Calculated properties

trigonal InAl2As3 (P3m1) | GW (G0W0@PBE) | computed band gap: 1.34 eV